Computed values

| crystal | case | theory | remark | result |
|---|---|---|---|---|
| Ga2O3 in the amorphous phase | O atom (bonded to 3 Ga; 3.82 Å from the defect) at an O vacancy (charge +2; the missing O was bonded to 3 Ga; nearest metals Ga at 2.2 Å, Ga at 2.4 Å, Ga at 2.7 Å, Ga at 3.4 Å and Ga at 3.5 Å) | DFT-r2SCAN | not checked against measurements; a learned potential made the glass; without the cell's charged background, about 0.2 eV higher per unit of positive charge; with the core hole its sign may differ | initial-state ΔBE(O 1s) vs. the O mean in the defect-free film 0.03 eV; ΔE_B(O 1s, initial state) with respect to the same site in the defect-free cell 0.04 eV |
| Mo(211) with a single Mo adatom | - | transition-state theory on r²SCAN+rVV10 | this method missed its lab check on barriers; the slab's magnetism may be an artefact | site-to-site jump frequency per path along the easiest direction at 25 °C 86 s⁻¹; site-to-site jump frequency per path along the easiest direction at 100 °C 11000 s⁻¹; site-to-site jump frequency per path along the easiest direction at 250 °C 2.9e+06 s⁻¹; site-to-site jump frequency per path along the easiest direction at 400 °C 6.4e+07 s⁻¹ |
| amorphous HfO2 with 6.7 OH per nm² | reaction PhCOOH → C7H5O2* + H* (by O-H scission; PhCOOH = benzoic acid), 1.19 nm² cell | optB88-vdW//r²SCAN+rVV10 | not checked against measurements; one patch of a glass that a learned potential made; other bonds change too | ΔE_rxn (separated reactants → adsorbed products) -1.55 eV |
| antiparallel bilayer of GaSe-type AlS on H-MoTe2 in AbA BaaB stacking | sites lettered from the bottom, anions in capitals, strained to a common lattice | rev-vdW-DF2 | not checked against measurements | VBM relative to the vacuum level above -5.087 eV; E_CBM w.r.t. the vacuum above the top surface -4.320 eV |
| gas-phase reaction TaCl4(NHiPr) → TaCl4(NH2) + propene | - | CCSD(T)//PBE0-D3(BJ) | not checked against measurements | ΔH_298K for the reaction 77.9 kJ/mol |
| gas-phase reaction Pt(MeCp)(CH3)3 → Pt(MeCp)(CH3) + C2H6 | - | ωB97M(2)//PBE0-D3(BJ) | not checked against measurements; a ground state's spin is unsure | ΔH_298K of reaction 108.2 kJ/mol |
| clean TiN(100) | reaction [C4H10O3P]* + Ru(PhEt)(Et-chd) → [C4H10O3P]Ru(PhEt)* + Et-chd (Ru(PhEt)(Et-chd) = (1-ethyl-1,4-cyclohexadiene)(ethylbenzene)ruthenium) at a full inhibitor layer of butylphosphonic acid (bound by BuPO3H2 → PC4H10O3* + ½ H2; 5.6 per nm²), 1.78 nm² cell | optB88-vdW//r²SCAN+rVV10 | not checked against measurements; from a constrained structure, not a true saddle | apparent activation energy relative to the separated reactants 8.25 eV |
| polar orthorhombic (Pca21) Hf0.5Zr0.5O2 with N on 3.12% of the anion sites and compensating vacancies on 1.56% of the O sites | (001) film at +2% biaxial strain, one quasi-random Hf16Zr16O61N2 cell | HSE06 on r²SCAN+rVV10 geometries | not checked against measurements | calculated energy band gap (counting any defect levels) 4.43 eV |